Computed values

Within r2SCAN, orthorhombic sodium copper trifluoride (space group Pbam) is found to have a mass density of 3.97 g/cm^3, an energy above the lowest-energy combination of other phases of 29 meV/atom and a crystal binding energy relative to isolated atoms of 3.81 eV per atom.
Within HSEsol, orthorhombic Er2BaSe4 (space group Pnma) is found to have a mass density of 6.80 g/cm^3 and an energy above the lowest-energy combination of other phases of -63 meV/atom. Experiment gives Er2BaSe4 (Pnma) a density of 6.58 g/cm³ (CaFe2O4 type, X-ray).